According to DFT (r2SCAN), the (110) Ti₂GaAl surface (Pmmm) (11.6 Å thick) has a density of states N(E) averaged over approximately E_F ± 0.2 eV of 0.938 states/eV per atom.